DFT results

According to r2SCAN+rVV10, the etch step (*GeH)(*Si)2SiH + H(g) → (*Si)2SiH2 + *GeH• (H• breaking the Si-Ge dimer bond, from the Si side) on (2×1) Si0.5Ge0.5(100) with one hydrogen atom chemisorbed on each atom of the surface dimers (at a site with one Si that starts bonded to H at 1.49, Si at 2.35, Si at 2.36 and Ge at 2.46 Å, whose 2.46 Å bond breaks, 1.22 nm² cell) (remark: this method missed its lab check on barriers; for an etchant aimed at that atom, though a free one may go elsewhere; no saddle was found; one random arrangement of the alloy; semilocal DFT tends to lower or remove radicals' barriers) has an energy barrier measured from the path's initial state of 0.00 eV. According to HSE06-D3(BJ)//r2SCAN+rVV10, the reaction O-H* + O-WF5* → (O)2WF4* + HF (later ligand exchange; following O-H* + WF6 → O-WF5* + HF; the grafted W is bonded to one O of the surface) on hydroxylated (101) surface of α-cristobalite SiO2, 4.9 OH nm⁻², all single silanols (1.63 nm² cell) (remark: r2SCAN+rVV10 missed its lab check on barriers) has a reaction barrier of 1.40 eV and a reverse barrier from the adsorbed products of 0.43 eV. At the HSE06-D3(BJ)//r2SCAN+rVV10 with a ωB97M-V cluster correction level, the etch step (*Ge)2(*GeBr)GeBr + HF(g) → (*Ge)2GeBrF + *GeHBr (HF breaking the Ge-Ge dimer bond) on Ge(100)(2×1) with two Br atoms per dimer (one on each Ge) (1.28 nm² cell) (remark: r2SCAN+rVV10 missed its lab check on barriers) shows an activation energy from the adsorbed state of 1.91 eV, a barrier height relative to the separated reactants of 1.70 eV, a backward barrier of 1.22 eV and an overall reaction barrier, taken as the greatest climb from any state to one after it of 1.91 eV. According to HSE06-D3(BJ)//r2SCAN+rVV10 with a ωB97M-V cluster correction, the etch step (*N)2(*NH)TiF + HF(g) + H2O(g) → (*N)2TiF2···*NH2 + H2O(g) (HF adding across the Ti-N back bond (to *NH), with H2O as the proton's relay; Ti in place of the reacting Si atom) on NH2/NH-terminated β-Si3N4(0001) (6.0 NH2/nm², 6.0 NH/nm²) (1.50 nm² cell) (remark: r2SCAN+rVV10 missed its lab check on barriers; a lower path may exist) has an activation energy from the adsorbed state of 1.13 eV. At the rev-vdW-DF2//r2SCAN+rVV10 level, the etch step CH3F(g) → CH3 (on 1 As) + F (on 1 Ga) (CH3F breaking its C-F bond) on uncovered GaAs (110) crystal face (1.35 nm² cell) (remark: not checked against measurements) shows an activation energy from the adsorbed state of 0.65 eV, a barrier height relative to the separated reactants of 0.31 eV, a backward barrier of 1.67 eV and an overall reaction barrier, taken as the greatest climb from any state to one after it of 0.65 eV. According to r2SCAN+rVV10, the ligand transfer F* + SnCl4 → Cl* + SnFCl3, which hands Cl to a top In atom (originally bonded to 3 O and 3 F) on bixbyite-structure In2O3(111) fluorinated to 3.4 F per nm² (1.78 nm² cell) (remark: this method missed its lab check on barriers; a higher saddle may lie on the way; the barrier may be largely the molecule's release from another site; the reagent may bind far more strongly at the surface's O) has an activation energy from the adsorbed state of 1.35 eV and a max_(i<j) (Ej − Ei) along the reaction path, including desorption of 2.00 eV. At the RPBE//r2SCAN+rVV10 level, the reaction OH* → O* + H* (decomposition of an adsorbed fragment; the group's H moves to a surface N atom that is three or more bonds from its site, and its O atom bonds to a surface In atom that is two bonds from its site) at two bonded surface atoms (In-OH and N-H) on otherwise clean InN(11-20) surface (1.40 nm² cell) (remark: r2SCAN+rVV10 missed its lab check on barriers; the reference surface relaxed to a lower form) shows a reaction barrier of 0.84 eV and a reverse activation barrier Ea(rev) of 0.24 eV. According to rev-vdW-DF2//r2SCAN+rVV10, the reaction B2H6(g) → BH3* + BH3(g) (dissociative adsorption; one BH3 stays on the B atom) at the two atoms of one dimer (bare Ge and bare B) on Ge(001)-(2×1) with all other surface sites capped by H (2.56 nm² cell) (remark: r2SCAN+rVV10 missed its lab check on barriers; a higher saddle may lie on the way; no saddle was found) has an activation barrier from the start of the path of 0.58 eV. According to r2SCAN+rVV10, the etch step *Ga + *NH + HF(g) + HF(g) → *Ga-F + *NH-H + HF(g) (HF splitting its H-F bond over Ga and NH, with a second HF as the proton's relay) on (NH2 + H)/GaN(10-10) (1 NH2 per top Ga site, 1 H per top N site) (0.99 nm² cell) (remark: not checked against measurements; a higher saddle may lie on the way; other bonds change too; the products lie above the transition state; the saddle covers only a later part of the step; the saddle may be that of another motion) has an energy barrier measured from the path's initial state of 0.04 eV, a barrier height relative to the separated reactants of -2.07 eV and a ΔE_overall (maximum of later-state minus earlier-state energy, incl. desorption) of 1.76 eV. According to r2SCAN+rVV10, the reaction O-H* + Ta(NtBu)(NEt2)3 → O-Ta(NtBu)(NEt2)2* + HNEt2 (first ligand exchange) on a-HfO2 surface, OH coverage 6.7 nm⁻² (1.19 nm² cell) (remark: this method missed its lab check on barriers; a barrierless path may exist; crowded by its periodic images; one patch of a glass that a learned potential made) has an activation energy from the adsorbed state of 0.03 eV and a transition state energy with respect to the isolated reactants of -1.70 eV. According to RPBE//r2SCAN+rVV10, the reaction WCl5 → WCl4* + Cl* (dissociative adsorption) on bare α-Al2O3(0001) (1.37 nm² cell) (remark: r2SCAN+rVV10 missed its lab check on barriers) has an activation energy from the adsorbed state of 1.03 eV, an ETS relative to the separated reactants of -0.88 eV and a reverse activation barrier Ea,r of 0.48 eV. According to PBE0-D3(BJ) on r2SCAN+rVV10 geometries, the reaction Y-O + NH3 → Y-NH2 + H-O of one molecule with one Y-O bond in amorphous Y2O3 (at one 2.16 Å bond picked as typical, with the attacked Y bonded to 6 O, and the leaving O to 4 Y at angles of 87°, 100° and 105° to the bond) (remark: barely checked against measurements; a learned potential made the glass; other bonds change too; probably about 0.2 eV too low, to judge by coupled cluster on molecules; the search is unsure in glasses with a metal; next to no barrier is left with zero-point energy; the attacked bond doesn't fully break) has an E_act with respect to the molecule's most favorable state next to the bond of 0.07 eV. At the RPBE//r2SCAN+rVV10 level, the reaction O-H* + O-Sn(OH)3* → (O)2Sn(OH)2* + H2O (condensation; following O-H* + SnCl4 → O-SnCl3* + HCl and then O-SnCl3* + H2O → O-SnCl2(OH)* + HCl and then O-SnCl2(OH)* + H2O → O-SnCl(OH)2* + HCl and then O-SnCl(OH)2* + H2O → O-Sn(OH)3* + HCl; the grafted Sn is bonded to one O and one OH of the surface) on hydroxylated rutile-SnO2(110) carrying 4.7 terminal OH nm⁻² and 4.7 bridging OH nm⁻² (1.29 nm² cell) (remark: not checked against measurements; sensitive to the slab's thickness) shows a reaction barrier of 0.00 eV and a ΔE‡_overall, largest rise from any state to a subsequent one, desorption step included of 0.58 eV. According to r2SCAN+rVV10, the etch step CH3F(g) → CH3 (on 1 Ta) + F (on 1 Ta) (CH3F breaking its C-F bond) on bare cubic TaN(100), distorted (1.54 nm² cell) (remark: not checked against measurements; its electronic state is in doubt; the ideal slab's distortion is peculiar to this cell) has an activation energy from the adsorbed state of 0.51 eV, a TS energy relative to separated reactants of -0.04 eV, a barrier height for the reverse reaction of 3.52 eV and an overall activation barrier (maximum energy increase from any state to a subsequent one) of 0.51 eV. According to r2SCAN+rVV10, the reaction CoCp(CO)2 → Co(C5H5)(CO)* + CO* (dissociative adsorption) on adsorbate-free Re(0001) (1.05 nm² cell) (remark: this method missed its lab check on barriers; no saddle was found; the barrier from the intact adsorbed state is unknown) has an activation barrier from the start of the path of 0.00 eV. At the r2SCAN+rVV10 level, the reaction SiH3* → SiH2* + H* (decomposition of an adsorbed fragment; the group's H moves to a surface Si atom that is bonded to its site) at the two atoms of one dimer (Si-SiH3 and bare Si) on 3C-SiC(001)-2×1, otherwise covered with H (1.52 nm² cell) (remark: this method missed its lab check on barriers) shows a reaction barrier of 1.12 eV and a reverse activation barrier Ea(rev) of 1.08 eV.